Formula, Symmetry, Case, Functional, HSE06-BTE ratio of four-phonon to total scattering for heat-conducting modes at T = 780 K [%], Thermal-conductivity-weighted median phonon mean free path at 780 K from HSE06 BTE calculations [nm]
Mn5O8, "C2/m, no. 12", temperature: 780, hybrid DFT (HSE06), 13.9, 14.6